compound  system  method  remark  result
amorphous oxide of Ga and Zn in the atomic ratio 2:1  Ga atom (bonded to 4 O; 3.32 Å from the defect) at an O vacancy with two H 3.4 and 5.8 Å away (charge +2; as one H on metal and a hydroxyl; the missing O was bonded to 2 Ga and 1 Zn; the metals nearest to the vacant site are Ga at 1.7 Å, Ga at 2.0 Å, Zn at 2.2 Å, Ga at 3.3 Å and Zn at 3.4 Å)  DFT-r2SCAN  such values missed their lab check; a learned potential made the glass; includes a lasting rearrangement of the glass  ⁷¹Ga quadrupolar coupling constant C_Q 17.5 MHz; asymmetry parameter η of the electric field gradient tensor 0.34
amorphous In-Ga oxide (In:Ga = 1:5)  Ga atom (bonded to 6 O; 3.49 Å from the defect) at an O vacancy holding one H (charge -1; as H on metal; the missing O was bonded to 1 In and 2 Ga; nearest metals In at 1.8 Å, Ga at 2.0 Å, Ga at 2.2 Å, Ga at 3.3 Å and Ga at 3.5 Å)  HSE06 on r2SCAN geometries  such values missed their lab check; a learned potential made the glass; metals trap two of the electrons, and in HSE06 such forms are almost never as stable as charge +1  ⁷¹Ga quadrupolar coupling constant C_Q -29.8 MHz
amorphous InGaZnO4 generated with a cooling rate of 3 K/ps  Ga atom (bonded to 4 O; 2.75 Å from the defect) at an O vacancy with one H 2.2 Å away (charge -1; as H on metal; the missing O was bonded to 1 In, 1 Ga and 2 Zn; the metals nearest to the vacant site are Ga at 1.7 Å, Zn at 1.8 Å, Zn at 2.3 Å, In at 2.4 Å and Zn at 2.9 Å)  HSE06 on r2SCAN geometries  such values missed their lab check; a learned potential made the glass; metals trap two of the electrons, and in HSE06 such forms are almost never as stable as charge +1  ⁷¹Ga quadrupolar coupling constant C_Q -8.7 MHz
a-InGaZnO (In:Ga:Zn = 2:3:1)  Ga atom (bonded to 4 O; 2.30 Å from the defect) at interstitial H (charge -1; as a hydroxyl; nearest metals Ga at 2.3 Å, In at 2.8 Å, In at 2.8 Å, In at 2.9 Å and Ga at 2.9 Å)  HSE06 on r2SCAN geometries  such values missed their lab check; a learned potential made the glass; metals trap two of the electrons, and in HSE06 such forms are almost never as stable as charge +1; includes a lasting rearrangement of the glass  ⁷¹Ga quadrupolar coupling constant C_Q -15.7 MHz
a-InGaZnO (In:Ga:Zn = 2:1:2)  Ga atom (bonded to 4 O; to 5 O without the defect; 3.55 Å from the defect) at an O vacancy (charge +2; the missing O was bonded to 2 In and 1 Zn; nearest metals In at 1.7 Å, In at 2.4 Å, Zn at 2.8 Å, Ga at 3.1 Å and Zn at 3.5 Å)  LAK on r2SCAN geometries  such values missed their lab check; a learned potential made the glass  ⁷¹Ga quadrupolar coupling constant C_Q -16.8 MHz
a-InGaZnO (In:Ga:Zn = 1:4:1)  Ga atom (bonded to 5 O at 1.87 to 2.09 Å), defect-free, melt-quenched sample 8  LAK on r2SCAN geometries  such values missed their lab check; a learned potential made the glass  ⁷¹Ga quadrupolar coupling constant C_Q -11.4 MHz
amorphous In-Ga-Zn oxide (In:Ga:Zn = 3:2:1)  Ga atom (bonded to 5 O; 3.77 Å from the defect) at interstitial H (charge -1; as a hydroxyl; nearest metals In at 2.6 Å, Ga at 2.6 Å, In at 2.6 Å, In at 2.6 Å and Ga at 2.9 Å)  DFT-r2SCAN  such values missed their lab check; a learned potential made the glass; it may ionize in a larger cell; metals trap two of the electrons, and in HSE06 such forms are almost never as stable as charge +1  ⁷¹Ga quadrupolar coupling constant C_Q 8.4 MHz; asymmetry parameter η of the electric field gradient tensor 0.75
a-InGaZnO (In:Ga:Zn = 1:3:6)  Ga atom (bonded to 4 O; 3.13 Å from the defect) at interstitial H (charge +1; as a hydroxyl; nearest metals Zn at 2.5 Å, Zn at 2.5 Å, Zn at 2.6 Å, Ga at 3.1 Å and In at 3.6 Å)  DFT-r2SCAN  such values missed their lab check; a learned potential made the glass; includes a lasting rearrangement of the glass  ⁷¹Ga quadrupolar coupling constant C_Q 21.1 MHz; asymmetry parameter η of the electric field gradient tensor 0.41
non-crystalline Ga2O3  Ga atom (bonded to 4 O; 3.91 Å from the defect) at an O vacancy holding one H (charge -1; as H on metal; the missing O was bonded to 3 Ga; nearest metals Ga at 1.7 Å, Ga at 1.7 Å, Ga at 2.0 Å, Ga at 3.3 Å and Ga at 3.3 Å)  HSE06 on r2SCAN geometries  such values missed their lab check; a learned potential made the glass; metals trap two of the electrons; the sign means little, as η is near 1  ⁷¹Ga quadrupolar coupling constant C_Q 14.8 MHz
amorphous oxide of In and Ga in the atomic ratio 1:2  Ga atom (bonded to 4 O; 3.55 Å from the defect) at interstitial H (charge +1; as a hydroxyl; nearest metals Ga at 2.4 Å, Ga at 2.4 Å, Ga at 3.0 Å, Ga at 3.1 Å and In at 3.4 Å)  HSE06 on r2SCAN geometries  such values missed their lab check; a learned potential made the glass  ⁷¹Ga quadrupolar coupling constant C_Q -15.5 MHz
amorphous oxide of Ga and Zn in the atomic ratio 5:1  Ga atom (bonded to 4 O; to 5 O without the defect; 2.39 Å from the defect) at an O vacancy (charge 0; the missing O was bonded to 3 Ga; nearest metals Ga at 1.5 Å, Ga at 1.7 Å, Ga at 2.4 Å, Ga at 3.1 Å and Ga at 3.4 Å)  HSE06 on r2SCAN geometries  such values missed their lab check; a learned potential made the glass  ⁷¹Ga quadrupolar coupling constant C_Q -27.0 MHz
amorphous Ga-Zn oxide (Ga:Zn = 1:5)  Ga atom (bonded to 4 O; 3.21 Å from the defect) at an O vacancy with one H 2.1 Å away (charge -1; as H on metal; the missing O was bonded to 1 Ga and 2 Zn; the metals nearest to the vacant site are Ga at 1.4 Å, Zn at 1.7 Å, Zn at 1.7 Å, Zn at 2.9 Å and Ga at 3.2 Å)  DFT-r2SCAN  such values missed their lab check; a learned potential made the glass; metals trap two of the electrons, and in HSE06 such forms are almost never as stable as charge +1  ⁷¹Ga quadrupolar coupling constant C_Q 12.4 MHz; asymmetry parameter η of the electric field gradient tensor 0.75
a-InGaZnO (In:Ga:Zn = 4:1:1)  Ga atom (bonded to 4 O; 2.46 Å from the defect) at interstitial H (charge -1; as a hydroxyl; nearest metals In at 2.4 Å, Ga at 2.5 Å, In at 2.5 Å, In at 2.6 Å and Zn at 2.7 Å)  HSE06 on r2SCAN geometries  such values missed their lab check; a learned potential made the glass; it may ionize in a larger cell; metals trap two of the electrons, and in HSE06 such forms are almost never as stable as charge +1; includes a lasting rearrangement of the glass; the sign means little, as η is near 1  ⁷¹Ga quadrupolar coupling constant C_Q -4.6 MHz
amorphous Ga-Zn oxide (Ga:Zn = 1:1)  Ga atom (bonded to 4 O at 1.83 to 1.88 Å) (the higher in coupling of 2 such), defect-free, quenched sample 3  LAK on r2SCAN geometries  such values missed their lab check; a learned potential made the glass  ⁷¹Ga quadrupolar coupling constant C_Q 12.2 MHz
amorphous In-Ga oxide (In:Ga = 1:1)  Ga atom (bonded to 4 O; 3.51 Å from the defect) at an O vacancy with one H 2.4 Å away (charge -1; as H on metal; the missing O was bonded to 1 In and 2 Ga; the metals nearest to the vacant site are Ga at 1.3 Å, In at 1.9 Å, Ga at 2.2 Å, Ga at 3.6 Å and In at 3.6 Å)  DFT-r2SCAN  such values missed their lab check; a learned potential made the glass; metals trap two of the electrons, and in HSE06 such forms are almost never as stable as charge +1  ⁷¹Ga quadrupolar coupling constant C_Q 33.0 MHz; asymmetry parameter η of the electric field gradient tensor 0.28
a-InGaZnO (In:Ga:Zn = 1:2:1)  Ga atom (bonded to 4 O; 3.94 Å from the defect) at an O vacancy with one H 3.5 Å away (charge -1; as H on metal; the missing O was bonded to 1 In and 2 Ga; the metals nearest to the vacant site are In at 1.5 Å, Ga at 1.7 Å, In at 2.6 Å, Ga at 2.9 Å and Ga at 3.2 Å)  DFT-r2SCAN  such values missed their lab check; a learned potential made the glass; metals trap two of the electrons, and in HSE06 such forms are almost never as stable as charge +1  ⁷¹Ga quadrupolar coupling constant C_Q 22.1 MHz; asymmetry parameter η of the electric field gradient tensor 0.12
a-InGaZnO (In:Ga:Zn = 3:1:1)  Ga atom (bonded to 4 O; 3.20 Å from the defect) at an O vacancy with one H 2.9 Å away (charge -1; as H on metal; the missing O was bonded to 2 In, 1 Ga and 1 Zn; the metals nearest to the vacant site are Ga at 1.4 Å, In at 2.0 Å, In at 2.2 Å, Zn at 2.4 Å and Ga at 3.2 Å)  HSE06 on r2SCAN geometries  such values missed their lab check; a learned potential made the glass; the structure isn't a minimum in HSE06; it may ionize in a larger cell; metals trap two of the electrons, and in HSE06 such forms are almost never as stable as charge +1  ⁷¹Ga quadrupolar coupling constant C_Q -13.8 MHz
amorphous Ga-Zn oxide (Ga:Zn = 1:2)  Ga atom (bonded to 4 O; 1.92 Å from the defect) at an O vacancy (charge +2; the missing O was bonded to 1 Ga and 2 Zn; nearest metals Zn at 1.8 Å, Ga at 1.9 Å, Zn at 2.2 Å, Ga at 3.1 Å and Zn at 3.4 Å)  HSE06 on r2SCAN geometries  such values missed their lab check; a learned potential made the glass; includes a lasting rearrangement of the glass  ⁷¹Ga quadrupolar coupling constant C_Q -31.1 MHz
a-InGaZnO (In:Ga:Zn = 1:3:2)  Ga atom (bonded to 4 O; to 5 O without the defect; 2.25 Å from the defect) at an O vacancy (charge 0; the missing O was bonded to 1 In, 2 Ga and 1 Zn; nearest metals In at 1.6 Å, Ga at 2.0 Å, Zn at 2.1 Å, Ga at 2.2 Å and Zn at 3.6 Å)  LAK on r2SCAN geometries  such values missed their lab check; a learned potential made the glass  ⁷¹Ga quadrupolar coupling constant C_Q 22.8 MHz
a-InGaZnO (In:Ga:Zn = 1:1:2)  Ga atom (bonded to 4 O; 2.80 Å from the defect) at interstitial H (charge +1; as a hydroxyl; nearest metals Zn at 2.4 Å, Zn at 2.6 Å, Ga at 2.6 Å, In at 2.8 Å and Ga at 2.8 Å)  DFT-r2SCAN  such values missed their lab check; a learned potential made the glass  ⁷¹Ga quadrupolar coupling constant C_Q 9.2 MHz; asymmetry parameter η of the electric field gradient tensor 0.33